Computed values

formula, space group, system, functional, DOS near E_F (about ±0.2 eV) [states/eV per atom], spin polarization near the Fermi level [%], max. atomic spin moment m_s [μ_B]
Ni3Pt, R-3m, "(10-10) surface plane, film 6.0 angstroms in thickness", DFT (LDA), 1.894, -71.67, 0.804